r2SCAN meta-GGA run on USbBi in #129, neutral vacant Bi site (Va(Bi)), cell size N_atoms = 24 finished: near-Fermi-level density of states (DOS, window half-width ≈ 0.4 eV) = 0.765 states/eV per atom, spin polarization near the Fermi level = 0.10 %, net spin magnetisation per cell = 0.154 μ_B, largest single-site spin moment (m_max) = 2.378 μ_B
r2SCAN meta-GGA run on Cu2SnS2Se in #8, neutral Sn-on-Se antisite defect (Sn(Se)), 36 atoms per supercell, pure elements as reference finished: E_form = 1.2 eV